Computed values

formula & space group & system & functional & remark & smallest-magnitude principal value of the ¹⁴N hyperfine tensor [MHz] & ¹⁴N principal hyperfine coupling constant (middle by magnitude) [MHz] & A(¹⁴N) principal value (largest in magnitude) [MHz] & core contribution to A_iso(¹⁴N) [MHz] \\
\hline
aluminum nitride & - & carbon incorporated on the nitrogen sublattice, charge +1, spin 1, about C1 symmetry, nucleus: N with 4 Al at 1.87 to 1.90 Å, 3.05 Å from the atom with the most spin & HSE06 & - & 0.33 & 0.39 & 5.52 & -1.59 \\
beta-silicon nitride & - & nitrogen monovacancy, charge -2, spin 1/2, on the N site with 3 Si at a mean 1.74 Å, about Cs symmetry, nucleus: N with 3 Si at 1.73 to 1.74 Å, 3.4 Å from the atom with the most spin, mean of 2 alike & HSE06 & - & 2.12 & 2.19 & 3.98 & -0.46 \\
disilicon dinitride oxide & Cmc2_1, #36 & aluminum incorporated on the silicon sublattice, charge 0, spin 1/2, about C1 symmetry, nucleus: N with 2 Si at 1.76 Å and 1 Al at 1.93 Å, with the most spin & HSE06 & - & -12.1 & -12.2 & 98.3 & -36.3 \\
gallium nitride & - & fluorine–phosphorus complex (F_i–P_N), charge 0, spin 1/2, about Cs symmetry, nucleus: N with 4 Ga at 1.93 to 1.98 Å, 3.19 Å from the atom with the most spin & HSE06 & this charge is never the stable one & 9.62 & 9.77 & 24.1 & -4.70 \\
h-boron nitride & - & oxygen incorporated on the nitrogen sublattice, at the measured lattice, charge 0, spin 1/2, about Cs symmetry, nucleus: N with 3 B at 1.44 to 1.45 Å, 3.7 Å from the atom with the most spin & HSE06 & - & 0.42 & 0.43 & 0.70 & -0.02 \\